{"compound": "AlNb₃ (100)", "space_group": "P4₂/n, #86", "method": "r2SCAN", "surface energy [J/m²]": 2.14}
{"compound": "TcW₄ (011̄8)", "space_group": "R3̄m, #166", "method": "r2SCAN", "surface energy [J/m²]": 3.51}
{"compound": "P₃N₅ (010)", "space_group": "Pnnm, #58", "method": "r2SCAN", "remark": "may be polar", "surface energy [J/m²]": 1.05}
{"compound": "Al₂Fe₃B₂ (101)", "space_group": "Cmmm, #65", "method": "r2SCAN", "surface energy [J/m²]": 1.93}
{"compound": "Cr₃Sc₂S₁₂ (011̄1)", "space_group": "P321, #150", "method": "r2SCAN", "remark": "perhaps lowered by a distortion", "surface energy [J/m²]": 0.39}
{"compound": "CrV2O7", "space_group": "C2/c", "system": "(001) surface", "method": "r2SCAN", "surface energy [J/m²]": 0.64}
{"compound": "Al₆Fe₃MoSi₂ (101̄1)", "space_group": "R3̄m, #166", "method": "r2SCAN", "surface energy [J/m²]": 1.57}
{"compound": "AlCoMn₂C (001)", "space_group": "P4/mmm, #123", "method": "r2SCAN", "surface energy [J/m²]": 1.79}
{"compound": "Ge₃N₄ (321)", "space_group": "I4̄3d, #220", "method": "r2SCAN", "surface energy [J/m²]": 2.08}
{"compound": "Bi₂InCdRb (111)", "space_group": "P2/m, #10", "method": "r2SCAN+rVV10", "surface energy [J/m²]": 0.39}
{"compound": "Fe₄Co₂O₉ (101̄4)", "space_group": "P3̄c1, #165", "method": "r2SCAN", "surface energy [J/m²]": 1.42}
{"compound": "LaLi₆As₃ (21̄1̄2)", "space_group": "P31m, #157", "method": "r2SCAN", "surface energy [J/m²]": 0.64}
{"compound": "Cu4PdO5", "space_group": "C2/c", "system": "(510) surface", "method": "r2SCAN", "surface energy [J/m²]": 1.05}
{"compound": "TcAs₄ (111̄)", "space_group": "P1̄, #2", "method": "r2SCAN", "surface energy [J/m²]": 0.79}
{"compound": "Ba2As", "space_group": "I4/mmm", "system": "(102) surface", "method": "r2SCAN+rVV10", "surface energy [J/m²]": 0.49}
{"compound": "RuFeSr₂O₆ (312̄)", "space_group": "C2/m, #12", "method": "r2SCAN", "surface energy [J/m²]": 1.25}